According to LAK on r²SCAN geometries, a Ga atom (bonded to 4 O; 3.54 Å from the defect) at an O vacancy with one H 2.0 Å away (charge -1; as H on metal; the missing O was bonded to 2 Ga and 2 Zn; the metals nearest to the vacant site are Ga at 1.5 Å, Zn at 1.6 Å, Ga at 2.0 Å, Zn at 2.7 Å and Zn at 2.8 Å) in a-GaZnO (Ga:Zn = 2:1) (remark: such values missed their lab check; a learned potential made the glass; metals trap two of the electrons; the sign means little, as η is near 1) has a gallium-71 quadrupolar coupling C_Q of -11.9 MHz.
According to HSE06 on r²SCAN geometries, a Ga atom (bonded to 5 O; 3.15 Å from the defect) at interstitial H (charge -1; as a hydroxyl; nearest metals Zn at 2.7 Å, Ga at 2.7 Å, Ga at 2.9 Å, In at 2.9 Å and Ga at 3.2 Å) in amorphous oxide with a metal composition of In:Ga:Zn = 1:3:2 (remark: such values missed their lab check; a learned potential made the glass; metals trap two of the electrons, and in HSE06 such forms are almost never as stable as charge +1) has a gallium-71 quadrupolar coupling C_Q of 13.3 MHz.